Computed values

1. 4H-SiC (P6$_{3}$mc), pair made of a silicon antisite on the carbon site and a substitutional titanium impurity at the silicon site, 4H polytype, charge +3, Cs symmetry, local vibrational mode: the highest of 6, in a phonon gap: r2SCAN (remark: its lab check passed, but had no case like this; the ground state's spin is unsure) vibrational frequency in the harmonic approximation 720 cm⁻¹, wavenumber ν̃ in the harmonic approximation (Si-30 replacing Si-28 on the defect's Si site) 717 cm⁻¹, harmonic frequency with ¹³C replacing one ¹²C atom 1.93 Å from the defect's Si 707 cm⁻¹
2. ZrSiO4 (I41/amd), Al on Si's site next to N on O's site, charge +3, C1 symmetry, local vibrational mode: the only one, mainly a stretch of O-N: RPBE at r²SCAN's lattice (remark: its lab check passed, but had no case like this) vibrational frequency in the harmonic approximation 1755 cm⁻¹
3. hydroxylated α-Al2O3(0001), with 15.3 bridging OH per nm², band of the rock of CH3 bonded to C (mixed with the C-C stretch of CH3 bonded to C; 2 modes per cell) at the reacting site after the step O-H* + Ru(EtCp)2 → O-Ru(EtCp)* + EtCpH, 1.4 nm² cell: rev-vdW-DF2 (remark: such values missed their lab check in r2SCAN+rVV10; the product may have lower forms) ω$_{harm}$ (intensity-weighted mean) 1053 cm⁻¹
4. F-covered amorphous HfO$_{2}$ (6.7 F nm⁻²), band of the Hf-F stretch of F bonded to two Hf (3 modes per cell), 1.2 nm² surface cell: PBEsol (remark: such values missed their lab check in r2SCAN+rVV10; one small patch, and a learned potential made the glass; less sure, as it couples to atoms that were held) ω$_{harm}$ (intensity-weighted mean) 466 cm⁻¹
5. Ru(0001) surface with a (2×2) overlayer of O in hcp hollows at 0.25 ML coverage, band of the C-H stretch of CH3 bonded to N (the lower in wavenumber of 2 such; one mode per cell) at the reacting site after the step SiMe3(NMe2) → SiMe3* + NMe2*, 1.0 nm² surface cell: PBEsol (remark: such values missed their lab check in r2SCAN+rVV10; the product may have lower forms) vibrational frequency in the harmonic approximation 2386 cm⁻¹
6. zinc blende InP (F$\bar{4}$3m), pair made of a substitutional magnesium impurity at the indium site and a phosphorus antisite on the indium site, charge -1, C1 symmetry, local vibrational mode: the 2nd highest of 14 found about its light atoms: HSE06 at r²SCAN's lattice (remark: further local modes may be missing) harmonic wavenumber for a supercell of 64 lattice sites with single-k-point sampling 408 cm⁻¹
7. diamond (C), pair made of the carbon self-interstitial and the carbon self-interstitial, charge -1, C1 symmetry, local vibrational mode: the 2nd highest of 9 found about its light atoms: r2SCAN vibrational frequency in the harmonic approximation 1837 cm⁻¹, harmonic LVM frequency ω of the doubly ¹³C-labeled defect (both ¹²C replaced) 1827 cm⁻¹
8. α-cristobalite SiO2(101) with 4.9 single silanols per nm², band of the Hf-O stretch of OH bonded to Hf (mixed with the bend of OH bonded to Hf; the 3rd highest in wavenumber of 3 such; 2 modes per cell) at the reacting site before the step Hf-O-H* + InMe3 → Hf-O-InMe2* + CH4 (earlier: HfCl4 binds at O-H and loses Cl as HCl, then H2O replaces the grafted group's Cl with OH, releasing HCl (three times)), 1.6 nm² cell: PBEsol (remark: such values missed their lab check in r2SCAN+rVV10) ω$_{harm}$ (intensity-weighted mean) 532 cm⁻¹
9. β-Ga2O3 (C2/m), Li on Ga's site next to N on O's site, charge +3, at a 4-fold site of Ga and a 3-fold site of O, C1 symmetry, local vibrational mode: the 3rd highest of 3: HSE06 at r²SCAN's lattice (remark: its lab check passed, but had no case like this; may lie within the host's longitudinal optical band) vibrational frequency in the harmonic approximation 839 cm⁻¹
10. amorphous InGaZnO4 with 6.9 OH per nm², band of the O-H stretch of weakly hydrogen-bonded OH bonded to Ga and In (one mode per cell) at the reacting site after the step O-H* + Si(OEt)4 → O-Si(OEt)3* + EtOH, 1.2 nm² cell: PBEsol (remark: such values missed their lab check in r2SCAN+rVV10; one small patch, and a learned potential made the glass; the product may have lower forms) vibrational frequency in the harmonic approximation 3619 cm⁻¹
11. diamond-cubic Ge (Fd-3m), C on Ge's site next to Sn on Ge's site, at the measured lattice, charge 0, C3v symmetry, local vibrational mode: the 2nd highest of 2: r2SCAN vibrational frequency in the harmonic approximation 518 cm⁻¹, harmonic wavenumber for a supercell of 64 lattice sites with single-k-point sampling 496 cm⁻¹, harmonic wavenumber ν̃ with the defect's carbon-12 atom replaced by carbon-13 499 cm⁻¹
12. (0001)-oriented β-Si$_{3}$N$_{4}$ with 6.0 NH$_{2}$ and 6.0 NH surface species per nm², band of the antisymmetric N-H stretch of weakly hydrogen-bonded NH2 bonded to Si (one mode per cell) at the reacting site before the step N-H* + B2H6 → N-B2H5* + H2, 1.5 nm² surface cell: PBEsol (remark: such values missed their lab check in r2SCAN+rVV10) vibrational frequency in the harmonic approximation 3509 cm⁻¹